Computed values

According to r²SCAN, Hf4Zr3Ti3Rh2 (#166) has an E_form of -0.27 eV atom⁻¹.